Calculated properties

| crystal | symmetry | method | result |
|---|---|---|---|
| Hf5VC6 | C2/m | r2SCAN with the coupling to phonons | linear specific heat coefficient at the r2SCAN level 10.75 mJ/(mol K²) |
| CuLi2O4Ti | C2/m, #12 | r2SCAN+U | highest magnetic moment on any atom 0.68 μ_B; saturation magnetization 0.00 T; FM stabilisation energy against the most favourable competing order -1.7 meV per magnetic atom |